* Ca₂NiFeO₆ (R3̄): r2SCAN+U maximum local moment m_max 3.22 μ_B, magnetization 0.45 T, Fermi-level spin polarization magnitude 100 %, E(lowest non-FM order) − E(FM) 60 meV per magnetic atom